First-principles data

With PBE0-D3(BJ)//ωB97X-D3(BJ), we obtain for the gas-phase dissociation SnF2Br → SnF2 + Br (remark: not checked against measurements) a ΔE_diss(0 K) of 1.19 eV.

Calculations on the gas-phase dissociation Ir(OMe)3 → Ir(OMe)2 + OCH3 with PBE0-D3(BJ)//ωB97X-D3(BJ) (remark: not checked against measurements; a ground state's spin is unsure) yield a ΔE_diss(0 K) of 2.69 eV.

Calculations on the unimolecular decomposition of CHClBr2(g) to CHBr2(g) and Cl(g) with B2GP-PLYP-D3(BJ)//ωB97X-D3(BJ) (remark: not checked against measurements) yield a ΔE_diss(0 K) of 3.11 eV.

Calculations on the unimolecular decomposition of ScH2(g) to ScH(g) and H(g) with ωB97M-V//ωB97X-D3(BJ) (remark: not checked against measurements; a ground state's spin is unsure; spin-contaminated) yield a ΔE_diss(0 K) of 2.74 eV.

With CCSD(T)//ωB97X-D3(BJ), we obtain for the unimolecular decomposition of TiF3Cl(g) to TiF3(g) and Cl(g) (remark: not checked against measurements; some of this molecule's thresholds have a large triples correction) a ΔE_diss(0 K) of 4.07 eV.

Calculations on the unimolecular decomposition of AlClI(g) to AlI(g) and Cl(g) with PBE0-D3(BJ)//ωB97X-D3(BJ) (remark: not checked against measurements) yield a ΔE_diss(0 K) of 3.19 eV.

Calculations on the reaction Ir(OAc)3(g) → Ir(OAc)2(g) + OAc(g) with B2GP-PLYP-D3(BJ)//ωB97X-D3(BJ) (remark: not checked against measurements) yield a ΔE_diss(0 K) of 3.36 eV.

Calculations on the gas-phase dissociation AlCl(SMe) → Al(SMe) + Cl with PBE0-D3(BJ)//ωB97X-D3(BJ) (remark: not checked against measurements) yield a ΔE_diss(0 K) of 3.44 eV.

Calculations on the unimolecular decomposition of HfCl3(NH2)(g) to HfCl2(NH2)(g) and Cl(g) with B2GP-PLYP-D3(BJ)//ωB97X-D3(BJ) (remark: not checked against measurements) yield a ΔE_diss(0 K) of 5.30 eV.

Calculations on the unimolecular decomposition of SFCl(g) to SCl(g) and F(g) with ωB97M-V//ωB97X-D3(BJ) (remark: not checked against measurements) yield a ΔE_diss(0 K) of 3.59 eV.

Calculations on the unimolecular decomposition of SiOBr(g) to SiBr(g) and O(g) with B2GP-PLYP-D3(BJ)//ωB97X-D3(BJ) (remark: not checked against measurements) yield a ΔE_diss(0 K) of 5.61 eV.

With CCSD(T)//ωB97X-D3(BJ), we obtain for the gas-phase dissociation nBuNH2 → CH3CH2CH2CH2NH + H (parent molecule: butylamine) (remark: not checked against measurements) a ΔE_diss(0 K) of 4.21 eV.

With PBE0-D3(BJ)//ωB97X-D3(BJ), we obtain for the gas-phase dissociation Ga(iPr) → Ga + iPr (remark: not checked against measurements) a ΔE_diss(0 K) of 2.13 eV.

Calculations on the unimolecular decomposition of VO2Br(g) to VOBr(g) and O(g) with B2GP-PLYP-D3(BJ)//ωB97X-D3(BJ) (remark: not checked against measurements) yield a ΔE_diss(0 K) of 6.14 eV.

With r²SCAN-D4//ωB97X-D3(BJ), we obtain for the gas-phase dissociation RhCp(C2H4)(CO) → RhCp(C2H4) + CO (remark: not checked against measurements) a ΔE_diss(0 K) of 2.44 eV.

Calculations on the unimolecular decomposition of InBr3(C2H4)(g) to InBr2(C2H4)(g) and Br(g) with ωB97M-V//ωB97X-D3(BJ) (remark: not checked against measurements) yield a ΔE_diss(0 K) of 3.28 eV.

With ωB97M-V//ωB97X-D3(BJ), we obtain for the unimolecular decomposition of WHF5(g) to WF5(g) and H(g) (remark: not checked against measurements) a ΔE_diss(0 K) of 1.91 eV.

Calculations on the unimolecular decomposition of FeCl(CO)3(g) to Fe(CO)3(g) and Cl(g) with B2GP-PLYP-D3(BJ)//ωB97X-D3(BJ) (remark: not checked against measurements; a ground state's spin is unsure; spin-contaminated) yield a ΔE_diss(0 K) of 3.55 eV.

With CCSD(T)//ωB97X-D3(BJ), we obtain for the Ag + O2CH dissociation channel of the isolated Ag(O2CH) molecule (remark: not checked against measurements) a ΔE_diss(0 K) of 3.23 eV.

Calculations on the gas-phase dissociation TaCl3(OMe) → TaCl2(OMe) + Cl with B2GP-PLYP-D3(BJ)//ωB97X-D3(BJ) (remark: not checked against measurements) yield a ΔE_diss(0 K) of 4.32 eV.

With ωB97M-V//ωB97X-D3(BJ), we obtain for the gas-phase dissociation Si(iPr)Cl2 → SiCl2 + iPr (remark: not checked against measurements) a ΔE_diss(0 K) of 1.61 eV.

Calculations on the gas-phase dissociation CrO2HEt → Cr(O)HEt + O with ωB97M-V//ωB97X-D3(BJ) (remark: not checked against measurements; unsure, as CCSD(T) disagrees; the double hybrid and the other functionals disagree) yield a ΔE_diss(0 K) of 4.76 eV.

Calculations on the gas-phase dissociation FeCl3 → FeCl2 + Cl with ωB97M-V//ωB97X-D3(BJ) (remark: not checked against measurements) yield a ΔE_diss(0 K) of 2.15 eV.

Calculations on the gas-phase dissociation SnMe2(NH2)2 → SnMe(NH2)2 + CH3 with B2GP-PLYP-D3(BJ)//ωB97X-D3(BJ) (remark: not checked against measurements) yield a ΔE_diss(0 K) of 2.77 eV.

Calculations on the gas-phase dissociation Mo(EtCp)(CO)2(NO) → Mo(EtCp)(CO)2 + NO with ωB97M-V//ωB97X-D3(BJ) (remark: not checked against measurements; far from the other functionals) yield a ΔE_diss(0 K) of 3.09 eV.

With ωB97M-V//ωB97X-D3(BJ), we obtain for the gas-phase dissociation Al(iPr)Cl2 → Al(iPr)Cl + Cl (remark: not checked against measurements) a ΔE_diss(0 K) of 5.13 eV.

With CCSD(T)//ωB97X-D3(BJ), we obtain for the gas-phase dissociation PbOF2 → PbF2 + O (remark: not checked against measurements) a ΔE_diss(0 K) of 0.58 eV.

With r²SCAN-D4//ωB97X-D3(BJ), we obtain for the gas-phase dissociation ZrFCl → ZrCl + F (remark: not checked against measurements; a ground state's spin is unsure) a ΔE_diss(0 K) of 6.76 eV.

With ωB97M-V//ωB97X-D3(BJ), we obtain for the gas-phase dissociation Pd(OH) → Pd + OH (remark: not checked against measurements) a ΔE_diss(0 K) of 2.18 eV.

Calculations on the gas-phase dissociation Ge(OH)(dmap) → Ge(OH) + dmap (dmap: 1-dimethylamino-2-propoxo) with ωB97M-V//ωB97X-D3(BJ) (remark: not checked against measurements) yield a ΔE_diss(0 K) of 4.45 eV.

Calculations on the unimolecular decomposition of IrO2Cl2(g) to IrOCl2(g) and O(g) with CCSD(T)//ωB97X-D3(BJ) (remark: not checked against measurements; some of this molecule's thresholds have a large triples correction) yield a ΔE_diss(0 K) of 3.18 eV.

With r²SCAN-D4//ωB97X-D3(BJ), we obtain for the gas-phase dissociation Si(CH2SiMe3)(OMe)3 → Si(OMe)3 + CH2SiMe3 (remark: not checked against measurements) a ΔE_diss(0 K) of 3.87 eV.